Calculated properties

compound, functional, result
GaP/GaAsP (P fraction 0.375) heterojunction on GaP(001), HSE06 + spin-orbit coupling, conduction band offset Ec(GaAs0.625P0.375) − Ec(GaP) -0.016 eV; valence band offset Ev(GaP) − Ev(GaAs0.625P0.375) -0.484 eV; calculated energy gap of GaP 2.218 eV; calculated energy gap of GaAs0.625P0.375 1.718 eV
AlAsP (P fraction 0.6875)/Al0.5Ga0.5P0.4375Sb0.5625 heterojunction on GaAs(001), HSE06 + spin-orbit coupling, conduction band offset Ec(Al0.5Ga0.5P0.4375Sb0.5625) − Ec(AlAs0.3125P0.6875) 0.435 eV; valence band offset Ev(AlAs0.3125P0.6875) − Ev(Al0.5Ga0.5P0.4375Sb0.5625) -1.178 eV; calculated energy gap of AlAs0.3125P0.6875 1.880 eV; calculated energy gap of Al0.5Ga0.5P0.4375Sb0.5625 1.137 eV
AlGaAs (Al fraction 0.9375)/AlAsP (P fraction 0.125) heterojunction on GaAs(001), HSE06 + spin-orbit coupling, conduction band offset Ec(AlAs0.875P0.125) − Ec(Al0.9375Ga0.0625As) -0.087 eV; valence band offset Ev(Al0.9375Ga0.0625As) − Ev(AlAs0.875P0.125) 0.092 eV; calculated energy gap of Al0.9375Ga0.0625As 1.968 eV; calculated energy gap of AlAs0.875P0.125 1.974 eV
AlP/GaAsP (P fraction 0.875) heterojunction on GaAs0.125P0.875(001), HSE06 + spin-orbit coupling, conduction band offset Ec(GaAs0.125P0.875) − Ec(AlP) 0.603 eV; valence band offset Ev(AlP) − Ev(GaAs0.125P0.875) -0.702 eV; calculated energy gap of AlP 2.248 eV; calculated energy gap of GaAs0.125P0.875 2.149 eV